Ba2Br5 in Ibam, -2.25% biaxial strain in the (001) plane, other dimensions held; r2SCAN; lowest zone-center optical phonon frequency (negative if imaginary): 46.16 1/cm
Ga₂Se₂S in No. 8; rVV10; lowest zone-center optical phonon frequency (negative if imaginary): 19.93 1/cm
SbSBr in C2/m, at 4 GPa; MACE-MPA-0+D3(BJ) (machine-learned potential); lowest zone-center optical phonon frequency (negative if imaginary): 63.72 1/cm
CaNiZnAl2 in I4mm, on the lattice of SrNiZnAl2; HSE06; lowest zone-center optical phonon frequency (negative if imaginary): 106.2 1/cm
wurtzite InAs in P63mc, +1.6% uniaxial strain along [0001]; GFN1-xTB (tight binding); lowest zone-center optical phonon frequency (negative if imaginary): 16.86 1/cm
Cd₅HgSe₄Te₂ in No. 156, +4.5% uniaxial strain along [11-20]; PBEsol; lowest zone-center optical phonon frequency (negative if imaginary): 16.93 1/cm
MgLaRu₂Ge₂ in No. 99; PET-OMat-S (machine-learned potential); lowest zone-center optical phonon frequency (negative if imaginary): 92.14 1/cm
CuNbVO₆ in No. 1; SevenNet-l3i5 (machine-learned potential); lowest zone-center optical phonon frequency (negative if imaginary): 87.90 1/cm
K₂AuF in No. 166; HSE06; lowest zone-center optical phonon frequency (negative if imaginary): 67.27 1/cm
InGa₃PAs₃ in No. 160, +3% uniaxial strain along [1-100]; GFN1-xTB (tight binding); lowest zone-center optical phonon frequency (negative if imaginary): 29.14 1/cm
BaLa₂Se₄ in No. 227; PET-MAD-S 1.6 (machine-learned potential); lowest zone-center optical phonon frequency (negative if imaginary): 38.31 1/cm
LuVN2 in P63/mmc; r2SCAN; lowest zone-center optical phonon frequency (negative if imaginary): 79.49 1/cm
Pt₄Cu in No. 139; HSE06; lowest zone-center optical phonon frequency (negative if imaginary): 58.48 1/cm
BaCu2SiS4 in I-42m, on the lattice of SrCu2SiS4; PBEsol; lowest zone-center optical phonon frequency (negative if imaginary): 53.60 1/cm
Ba₂Sc₂P₂N in No. 139; r2SCAN (remark: doubtful: it relaxed to a cell whose proportions differ from the given one's by over 8%); lowest zone-center optical phonon frequency (negative if imaginary): 63.83 1/cm
In2Ga4AlP7 in Imm2, +1% uniaxial strain along [100]; r2SCAN; lowest zone-center optical phonon frequency (negative if imaginary): 53.70 1/cm; average high-frequency dielectric constant: 9.207; orientationally averaged refractive index in the long-wavelength limit: 3.034